Calculated properties

| compound | space group | system | method | remark | result |
|---|---|---|---|---|---|
| HfRb₂IBr₅ | I4mm, No. 107 | +2.25% shear strain between [110] and [001] | r2SCAN | - | strain energy per atom 0.469 meV per atom; shear stress 0.185 GPa |
| ordered Ga₀.₄Al₀.₆P₀.₈As₀.₂ | Imm2, No. 44 | at 8 GPa | PBEsol | without LO-TO splitting | ω_max(Γ) 496 cm^-1 |